Computed values

When the gas-phase reaction SiCl3(CH2CH2CH3) + Si(NH2)4 → Si(NH2)3(NHSiCl2(CH2CH2CH3)) + HCl (second reactant: a molecular model of an amino group; surface modeled: silicon nitride) is calculated with PW6B95-D3(BJ)//ωB97X-D3(BJ) (remark: not checked against measurements), the reaction enthalpy at 298 K is 4.8 kJ/mol. When crystalline silicon (Fd-3m) with 7.7×10²⁰ cm⁻³ of thallium impurities occupying 1.56% of the lattice sites (neutral dopants in a periodic supercell, undoped r2SCAN lattice parameters, without SOC) is calculated with LAK on r²SCAN geometries (remark: not checked against measurements), the shift on doping of the lowest level into which the valence band edge splits is -0.562 eV, the spectral weight of the lowest level into which the valence band edge splits is 23 %, the shift on doping of the second-lowest level into which the valence band edge splits is 0.276 eV and the spectral weight of the second-lowest level into which the valence band edge splits is 74 %. When the VBr + O⁺ + 2e⁻ channel in the electron ionization of gas-phase VOBr is calculated with r²SCAN-D4//ωB97X-D3(BJ) (remark: not checked against measurements), the thermochemical threshold energy at 0 K is 20.15 eV. When HfCl3I → HfCl3 + I (gas phase) is calculated with ωB97M-V//ωB97X-D3(BJ) (remark: not checked against measurements), the bond dissociation energy at 0 K is 3.59 eV. We ran PBEsol on substitutional F on the N site in wurtzite indium nitride (net charge +2 e) (remark: the host's gap nearly or wholly closes in this functional) and found that its stretching force constant between F and In (the 3 nearest In) is 0.5 eV/Å² and its stretching force constant between F and In (the 4th nearest In) is 0.0 eV/Å². When the etch reaction ZnF2(s) + H(Me2amd)(g) → ZnF(Me2amd)(g) + HF(g) (Me2amd = N,N'-dimethylacetamidinate) of bulk ZnF2 [P42/mnm] is calculated with r²SCAN+rVV10, the overall reaction energy per atom removed is 2.71 eV. We ran harmonic transition-state theory on RPBE//rev-vdW-DF2 on the reaction CH3N* → CH3* + N* on Al-terminated Al3Ta(110) and found that its log10 of the forward rate constant in s⁻¹ (200 °C) is -6.9, its log10 of the forward rate constant in s⁻¹ (300 °C) is -3.2, its log10 of the forward rate constant in s⁻¹ (400 °C) is -0.7 and its log10 of the backward rate constant in s⁻¹ (300 °C, per site at unit coverages) is -3.6. When a W interstitial in monoclinic boron carbide [No. 8] is calculated with r²SCAN with HSE06 band edges (remark: a lower state may be missing; a charge may not be stable; such peaks were too low in GaN), the emission peak if radiative (electron capture at charge +1) is 2.00 eV. We ran HSE06 on copper adatom on a free-standing trigonal-prismatic (2H) WS2 monolayer (remark: not checked against measurements) and found that its formation energy when neutral (from fcc Cu) is 2.46 eV. We ran B2GP-PLYP-D3(BJ)//ωB97X-D3(BJ) on the gas-phase dissociation Me-amd → CH3NCNCH3 + CH3 (parent molecule: the neutral radical of the N,N'-dimethylacetamidinato ligand) (remark: not checked against measurements) and found that its bond dissociation energy at 0 K is 0.88 eV. We ran ωB97M(2)//PBE0-D3(BJ) on the gas-phase reaction Bi(CF3)3 → Bi(CF3)2 + CF3 (remark: not checked against measurements) and found that its bond dissociation enthalpy at 298 K is 199.4 kJ/mol. We ran LAK on r²SCAN geometries on a Zn atom (neighbours O at 1.91, 1.96, 2.01 and 2.02 Å; nearest metal In at 2.86 Å; 4.79 Å from the defect) at an O vacancy (charge +1; the missing O was bonded to 4 Zn; nearest metals Zn at 1.8 Å, Zn at 2.1 Å, Zn at 2.3 Å, Zn at 2.6 Å and Zn at 3.6 Å) in In-Zn-O in the amorphous phase (In:Zn at. ratio 1:5) (remark: not checked against measurements; a learned potential made the glass; it may ionize in a larger cell; the isotropic part lacks core polarization; this form is never the stable one in HSE06) and found that its isotropic ⁶⁷Zn hyperfine coupling is 15.0 MHz, its principal ⁶⁷Zn hyperfine value (smallest in size) is 13.9 MHz, its principal ⁶⁷Zn hyperfine value (middle in size) is 14.3 MHz and its principal ⁶⁷Zn hyperfine value (largest in size) is 16.7 MHz.